Simulation summary

Li2MgHg in Fm-3m was studied in PET-MAD-S 1.6 (machine-learned potential), where its E_f equals -0.25 eV/atom.